| Compound | System | Method | Remark | Stretching force constant between Gd and As (the 4 nearest As) [eV/Å²] |
|---|---|---|---|---|
| indium(III) arsenide (InAs) | point defect Gd_In, charge-neutral | GGA-PBEsol | the host's gap nearly or wholly closes in this functional | 6.0 |